First-principles data

formula, symmetry, system, experimental value, method, remark, result
2H-MoSe2, No. 194, Al_{Mo}, -, G0W0 from r2SCAN + r2SCAN+rVV10 relaxation energies, a charge may not be stable; a doubtful quasiparticle; not converged with the cell's size; not checked against measurements, transition level above valence band (-2/-3) 1.42 eV
alpha-quartz SiO2, -, "P_{Si}, spin magnetic moments of 1 and 0 μB in charge states 0 and -1, respectively, metastable in charge state 0", -, DD-r2SCAN, one charge is never the lowest (negative U), transition level above valence band (0/-1) 7.31 eV; transition level below conduction band (0/-1) 3.27 eV
tetragonal BaTiO3, No. 99, Y_{Ti}, -, DD-RSH-CAM, the perfect host is probably unstable at 0 K; this method missed its lab check, transition level above valence band (0/-1) 1.02 eV; transition level below conduction band (0/-1) 3.33 eV
hexagonal La2O3, No. 164, "F_{O}-Si_{La} complex, global-minimum configuration found for each charge state", -, DD-r2SCAN, its two charges lie on unlike sites or axes; not checked against measurements, transition level above valence band (+2/0) 5.15 eV; pressure coefficient of the transition level's height above the valence band (+2/0) 14 meV/GPa; pressure coefficient of the transition level's depth below the conduction band (+2/0) -11 meV/GPa
vacant Se site in freestanding monolayer InSe, -, -, -, r2SCAN+rVV10 + SOC, such values missed their lab check, transition level above valence band (0/-1) 1.96 eV; transition level below conduction band (0/-1) 0.09 eV; transition level relative to the vacuum level (0/-1) -4.28 eV; transition level above valence band (-1/-2) 2.70 eV; transition level below conduction band (-1/-2) -0.65 eV; transition level relative to the vacuum level (-1/-2) -3.54 eV
monoclinic HfO2, No. 14, "Os_{Hf}, net spin moment: 3 μB for charge +1, 2 μB for charge 0", -, HSE, -, transition level above valence band (+1/0) 2.66 eV; transition level below conduction band (+1/0) 3.06 eV
beta-Si3N4, P63/m, "Si on N's site next to a vacancy of N, on the N site with 3 Si neighbours at a mean 1.74 Å and the N site with 3 Si neighbours at a mean 1.74 Å, net spin 0 μB at charge -2 and 1 μB at charge -3", -, HSE, -, transition level above valence band (-2/-3) 5.42 eV; transition level below conduction band (-2/-3) 0.35 eV
Fe_Mo defect in a free-standing 2H-MoTe2 monolayer, -, -, -, r2SCAN+rVV10 + SOC, such values missed their lab check, transition level above valence band (0/-1) 0.72 eV; transition level below conduction band (0/-1) 0.31 eV; transition level relative to the vacuum level (0/-1) -4.22 eV; transition level above valence band (-1/-2) 1.63 eV; transition level below conduction band (-1/-2) -0.59 eV; transition level relative to the vacuum level (-1/-2) -3.31 eV
alpha-AlF3, No. 167, Cu_{i}, -, G0W0 from r2SCAN + r2SCAN relaxation energies, a lower state may be missing; less sure for a partly filled d or f shell; an unsure finite-size correction; the host's gap may be too narrow; not converged with the cell's size; not checked against measurements, transition level above valence band (+2/+1) 5.40 eV
4H-SiC, -, "F_{C}-N_{C} complex, global-minimum configuration found for each charge state", -, r²SCAN, the pair may not be bound; not checked against measurements, transition level above valence band (+2/0) 1.81 eV; pressure coefficient of the transition level's height above the valence band (+2/0) 11 meV/GPa; pressure coefficient of the transition level's depth below the conduction band (+2/0) -9 meV/GPa
ordered Ga0.125Al0.875N, No. 8, "Bi_{Ga}, chemically ordered alloy", -, HSE, "spin-orbit coupling matters here, and is left out; the host's gap may be too narrow", transition level above valence band (+2/+1) 1.94 eV; transition level below conduction band (+2/+1) 3.29 eV; transition level above valence band (+1/0) 2.62 eV; transition level below conduction band (+1/0) 2.60 eV
α-TeO2, P41212, Ge on Te's site, -, r2SCAN with HSE06 band edges, the host's gap may be too narrow, transition level above valence band (0/-2) 2.60 eV; transition level below conduction band (0/-2) 1.57 eV
Ta_W defect in a free-standing 2H-WS2 monolayer, -, -, -, r2SCAN+rVV10, depends on the cell's size; such values missed their lab check, transition level above valence band (+1/0) -0.28 eV; transition level below conduction band (+1/0) 2.25 eV; transition level relative to the vacuum level (+1/0) -6.23 eV
molybdenite (MoS2), No. 194, Al_{i}, -, HSE06 + a hydrogenic model with r2SCAN's band mass, a lower state may be missing; this method missed its lab check, transition level above valence band (+1/0) 1.36 eV; transition level below conduction band (+1/0) 0.09 eV
Si_i (within the layer) in free-standing single-layer MoSi2N4, -, -, -, HSE, such values missed their lab check, transition level above valence band (+2/+1) -0.40 eV; transition level below conduction band (+2/+1) 2.68 eV; transition level relative to the vacuum level (+2/+1) -6.19 eV
cubic BN, -, "Fe_{B}, global-minimum configuration found for each charge state", -, r²SCAN, not checked against measurements, transition level above valence band (+1/0) 1.57 eV; pressure coefficient of the transition level's height above the valence band (+1/0) 16 meV/GPa; pressure coefficient of the transition level's depth below the conduction band (+1/0) -12 meV/GPa
ordered Hf0.5Zr0.5O2, No. 2, "Y_{Zr}, chemically ordered alloy", -, HSE, the host's gap may be too narrow; not checked against measurements, transition level above valence band (+1/-1) 0.88 eV; transition level below conduction band (+1/-1) 4.57 eV
α-Al2O3, -, "N_{O}, global-minimum configuration found for each charge state", -, HSE, the spin is unsure; not checked against measurements, transition level above valence band (+1/0) 1.27 eV; pressure coefficient of the transition level's height above the valence band (+1/0) -9 meV/GPa; pressure coefficient of the transition level's depth below the conduction band (+1/0) 60 meV/GPa
zircon-type ZrSiO4, -, Ir_{Zr}, -, HSE, "spin-orbit coupling matters here, and is left out; less sure for a partly filled d or f shell; the host's gap may be too narrow", transition level above valence band (-1/-2) 4.97 eV; transition level below conduction band (-1/-2) 1.48 eV; transition level above valence band (-2/-3) 5.24 eV; transition level below conduction band (-2/-3) 1.21 eV
diamond cubic Si, No. 227, "Te_{Si}, net spin moment: 0 μB for charge +2, 1 μB for charge +1", "Si (Fd-3m): defect level above the valence band 0.73 eV (for Te, double donor, Te+/Te2+ (A-center), optical threshold, approximate, photo-ESR), defect level below the conduction band 0.41 eV (for Te, substitutional double donor, second ionization (+/2+))", DD-r2SCAN, -, transition level above valence band (+2/+1) 0.67 eV; transition level below conduction band (+2/+1) 0.48 eV
O_i in a-In-Ga-Zn-O (In:Ga:Zn = 1:2:1), -, "peroxide dumbbell when relaxed at charge 0, O–Zn 2.03 Å and O–In 2.17 Å at one end, O–In 2.18/2.25/2.52 Å at the other", -, HSE, "a learned potential made the glass; not checked against measurements, and a related check on crystals missed; one site in one model", transition level above valence band (0/-2) 1.30 eV
NH2 on Se's site in free-standing monolayer 2H-WSe2, -, -, -, r2SCAN+rVV10, such values missed their lab check, transition level above valence band (+1/0) 1.05 eV; transition level below conduction band (+1/0) 0.66 eV; transition level relative to the vacuum level (+1/0) -4.30 eV; transition level above valence band (0/-1) 1.90 eV; transition level below conduction band (0/-1) -0.20 eV; transition level relative to the vacuum level (0/-1) -3.44 eV
single-atom Cl adsorbate on free-standing penta-PdS2 monolayer, -, -, -, rev-vdW-DF2, its spin or shape changed in this method; such values missed their lab check, transition level above valence band (0/-1) 1.11 eV; transition level below conduction band (0/-1) 0.19 eV; transition level relative to the vacuum level (0/-1) -4.67 eV
cubic AlAs, -, K_{Al}, -, HSE, may be too deep; not converged with the cell's size, transition level above valence band (0/-1) 0.86 eV; transition level below conduction band (0/-1) 1.22 eV; transition level above valence band (-1/-2) 1.56 eV; transition level below conduction band (-1/-2) 0.53 eV
Re on Pt's site in free-standing monolayer 1T-PtSe2, -, -, -, r2SCAN+rVV10 + SOC, such values missed their lab check, transition level above valence band (+1/0) -0.22 eV; transition level below conduction band (+1/0) 1.61 eV; transition level relative to the vacuum level (+1/0) -5.97 eV; transition level above valence band (0/-1) 1.48 eV; transition level below conduction band (0/-1) -0.08 eV; transition level relative to the vacuum level (0/-1) -4.27 eV
As2Se3, No. 12, "Si_{Se}, 4i Wyckoff site, 3 As neighbours, mean distance 2.64 Å", -, DD-RSH-CAM, this method missed its lab check, transition level above valence band (0/-2) 0.42 eV; transition level below conduction band (0/-2) 0.52 eV
monoclinic ZrO2, -, "Si_{O}, Wyckoff position 4e, coordinated by 3 Zr and 1 O at an average distance of 2.21 Å", -, DD-RSH-CAM, -, transition level above valence band (+4/+2) 4.09 eV; transition level below conduction band (+4/+2) 2.20 eV; transition level above valence band (+2/0) 5.09 eV; transition level below conduction band (+2/0) 1.20 eV; transition level above valence band (0/-2) 5.32 eV; transition level below conduction band (0/-2) 0.97 eV
Zr substitutional at the Se site of freestanding single-layer 1T-ZrSe2, -, -, -, rev-vdW-DF2, a carrier spreads over the cell; the same atoms are lower as another defect; such values missed their lab check, transition level above valence band (+2/+1) 0.06 eV; transition level below conduction band (+2/+1) 0.40 eV; transition level relative to the vacuum level (+2/+1) -5.71 eV
cubic Y2O3, No. 206, "P_{Y}, Wyckoff position 24d, coordinated by 6 O at an average distance of 2.28 Å", -, HSE, the host's gap may be too narrow, transition level above valence band (+2/0) 3.79 eV; transition level below conduction band (+2/0) 1.86 eV
wurtzite GaN, P63mc, "Ca on Ga's site, in its lowest form at each charge", "GaN (P63mc): defect level above the valence band 169 meV, or 0.169 eV (for Ca, acceptor)", HSEsol, not checked against measurements, transition level above valence band (0/-1) 0.47 eV; pressure coefficient of the transition level's height above the valence band (0/-1) 0 meV/GPa; pressure coefficient of the transition level's depth below the conduction band (0/-1) 37 meV/GPa
Ru substitutional at the Hf site of freestanding single-layer 1T-HfS2, -, -, -, HSE, the defect holds the carrier little better than the perfect sheet does; an unsure charge correction; a charge is only barely stable; such values missed their lab check, transition level above valence band (+2/+1) -0.34 eV; transition level below conduction band (+2/+1) 2.52 eV; transition level relative to the vacuum level (+2/+1) -7.40 eV
rhombohedral YOF, R-3m, Gd on Y's site, -, r2SCAN with HSE06 band edges, the carriers may be the host's own; a charge may not be stable; the host's gap may be too narrow; the carriers probably lie mostly on the host's atoms; 4f levels left out, transition level above valence band (0/-1) 6.20 eV; transition level below conduction band (0/-1) 0.44 eV; transition level above valence band (-1/-2) 6.31 eV; transition level below conduction band (-1/-2) 0.33 eV